First-principles data

PBEsol on HSE06 geometries run on beta-silicon nitride (P6_3/m, No. 176), substitutional P impurity at the N site (P_N), charge -1, spin 1/2, on the N site with 3 Si at a mean 1.74 Å, about C1 symmetry, nucleus: P with 3 Si at 2.08 to 2.18 Å, part of the defect, 2.18 Å from the atom with the most spin (remark: this charge is never the stable one; the isotropic part lacks core polarization; in a test radical the isotropic part was over 25% off the all-electron value) finished: ³¹P isotropic hyperfine interaction a_iso = 18.8 MHz, anisotropic part of the ³¹P hyperfine tensor, (A∥ − a_iso)/2 = 2.33 MHz
PBEsol on HSE06 geometries run on zinc-blende GaP (F-43m), vacancy of P, charge +2, spin 1/2, about C3v symmetry, nucleus: P with 4 Ga at 2.31 to 2.39 Å, 2.31 Å from the atom with the most spin, mean of 3 alike (remark: this charge is never the stable one; the isotropic part lacks core polarization; in a test radical the isotropic part was over 25% off the all-electron value) finished: ³¹P isotropic hyperfine interaction a_iso = 1.00 MHz, anisotropic part of the ³¹P hyperfine tensor, (A∥ − a_iso)/2 = 5.14 MHz
PBEsol on HSE06 geometries run on zinc-blende InP (F-43m), vacancy of In, charge -1, spin 1, about C2v symmetry, nucleus: P with 4 In at 2.56 to 2.57 Å, 4.08 Å from the atom with the most spin, mean of 2 alike (remark: a lower, rearranged state exists; the ground state is unsure; the isotropic part lacks core polarization; in a test radical the isotropic part was over 25% off the all-electron value) finished: ³¹P isotropic hyperfine interaction a_iso = 13.8 MHz, anisotropic part of the ³¹P hyperfine tensor, (A∥ − a_iso)/2 = 8.65 MHz
r2SCAN on HSE06 geometries run on alpha-quartz silicon dioxide, complex formed by a vacancy on the Si sublattice and a substitutional P impurity at the Si site (V_Si–P_Si), charge 0, spin 1/2, about C1 symmetry, nucleus: P with 4 O at 1.45 to 1.58 Å, part of the defect, 3.87 Å from the atom with the most spin (remark: the isotropic part lacks core polarization) finished: ³¹P isotropic hyperfine interaction a_iso = -0.31 MHz, anisotropic part of the ³¹P hyperfine tensor, (A∥ − a_iso)/2 = 0.53 MHz